DFT results

formula & space group & method & modulus of rigidity [GPa] & E [GPa] & Poisson's ratio σ & calculated density [g/cc] & bulk modulus [GPa] & A^U \\
\hline
CaMg6MnO8 & P4/mmm & r2SCAN+U & 110 & 266 & 0.21 & 3.75 & 153 & 0.10 \\